First-principles data

DFT-LDA run on B2 NiTi [Pm-3m] finished: D(E) averaged from about 0.2 eV below to about 0.2 eV above EF = 1.310 states/eV per atom, Fermi-surface average of vF = 3.607 10⁵ m/s
r2SCAN meta-GGA run on rock-salt ZrN [Fm-3m], +1.5% biaxial strain in the (110) plane finished: D(E) averaged from about 0.2 eV below to about 0.2 eV above EF = 0.331 states/eV per atom, Fermi-surface average of vF = 10.11 10⁵ m/s, strain energy = 8.538 meV/atom, mean in-plane stress (negative in compression) = 7.272 GPa
WC run on TaNbC2 [P-6m2] finished: D(E) averaged from about 0.2 eV below to about 0.2 eV above EF = 0.450 states/eV per atom, Fermi-surface average of vF = 5.878 10⁵ m/s
DFT-LDA run on TaSi4C5 [R3m] finished: D(E) averaged from about 0.2 eV below to about 0.2 eV above EF = 0.285 states/eV per atom
WC run on LaYTi2O6 [Pm] finished: D(E) averaged from about 0.2 eV below to about 0.2 eV above EF = 0.291 states/eV per atom, electron spin polarization in an energy window around EF = 93.61 %, maximum spin magnetic moment on a single atom = 0.476 μ_B
PBE+SOC run on NaAu4Bi2 [R-3m] finished: D(E) averaged from about 0.2 eV below to about 0.2 eV above EF = 0.323 states/eV per atom
GGA-PBE run on Ag2Cu3InSn2 [Pm], under +4.5% shear between [001] and [010] finished: D(E) averaged from about 0.2 eV below to about 0.2 eV above EF = 0.349 states/eV per atom, strain energy = 3.067 meV/atom, τ = 1.097 GPa
GGA-PBE run on Ni [Im-3m] finished: D(E) averaged from about 0.2 eV below to about 0.2 eV above EF = 1.635 states/eV per atom, Fermi-surface average of vF = 2.697 10⁵ m/s, electron spin polarization in an energy window around EF = -68.58 %, maximum spin magnetic moment on a single atom = 0.613 μ_B [experiment: Ni (fcc, Fm-3m): ordered moment = 0.6 μB (for Ni, 0 K, neutron diffraction)]
r2SCAN meta-GGA run on IrCu [R-3m], initial space group C2/m (remark: doubtful) finished: D(E) averaged from about 0.2 eV below to about 0.2 eV above EF = 1.053 states/eV per atom
DFT-LDA run on NbWS2Se2 [P3m1] finished: D(E) averaged from about 0.2 eV below to about 0.2 eV above EF = 0.468 states/eV per atom
PBE+D3 run on half-Heusler MgCuSb [F-43m] finished: D(E) averaged from about 0.2 eV below to about 0.2 eV above EF = 0.140 states/eV per atom
DFT-LDA run on CsAgF3 perovskite [I4/mcm] finished: D(E) averaged from about 0.2 eV below to about 0.2 eV above EF = 0.232 states/eV per atom
TPSS run on AgVP2 [R-3m] (remark: doubtful) finished: D(E) averaged from about 0.2 eV below to about 0.2 eV above EF = 0.325 states/eV per atom
GGA-PBEsol run on B2 PtAl [Pm-3m] finished: D(E) averaged from about 0.2 eV below to about 0.2 eV above EF = 0.335 states/eV per atom
WC run on LiPt4Au2Cd [Pmmm], -1.2% biaxial strain parallel to (001) finished: D(E) averaged from about 0.2 eV below to about 0.2 eV above EF = 0.494 states/eV per atom
optB86b-vdW run on WCoCuAl [Pmm2] finished: D(E) averaged from about 0.2 eV below to about 0.2 eV above EF = 0.591 states/eV per atom, Fermi-surface average of vF = 3.528 10⁵ m/s
GGA-PBEsol run on In4N3As [Pmm2], under 10 GPa finished: D(E) averaged from about 0.2 eV below to about 0.2 eV above EF = 0.103 states/eV per atom
GGA-PBE run on CaFeOS [Pmmm] finished: D(E) averaged from about 0.2 eV below to about 0.2 eV above EF = 0.493 states/eV per atom, Fermi-surface average of vF = 3.307 10⁵ m/s, electron spin polarization in an energy window around EF = -71.19 %, maximum spin magnetic moment on a single atom = 2.896 μ_B
GGA-PBE run on AgCrTiS4 [P2/m] finished: D(E) averaged from about 0.2 eV below to about 0.2 eV above EF = 0.127 states/eV per atom, electron spin polarization in an energy window around EF = 19.79 %, maximum spin magnetic moment on a single atom = 3.016 μ_B
PW91 run on Si2GeSn [Pmma] finished: D(E) averaged from about 0.2 eV below to about 0.2 eV above EF = 0.109 states/eV per atom
DFT-LDA run on NbMoN2 [P-3m1], -1.5% uniaxial strain parallel to [0001] finished: D(E) averaged from about 0.2 eV below to about 0.2 eV above EF = 0.393 states/eV per atom, Fermi-surface average of vF = 6.033 10⁵ m/s
GGA-PBEsol run on Ti3Nb2Cu5 [P3m1] finished: D(E) averaged from about 0.2 eV below to about 0.2 eV above EF = 0.962 states/eV per atom
GGA-PBEsol run on RuPd2NiGe2 [P-4m2], +1% biaxial strain parallel to (001) finished: D(E) averaged from about 0.2 eV below to about 0.2 eV above EF = 0.766 states/eV per atom, strain energy = 1.616 meV/atom, mean in-plane stress (negative in compression) = 1.850 GPa
r2SCAN meta-GGA run on ZnAl [Pm-3m] finished: D(E) averaged from about 0.2 eV below to about 0.2 eV above EF = 0.327 states/eV per atom, Fermi-surface average of vF = 17.34 10⁵ m/s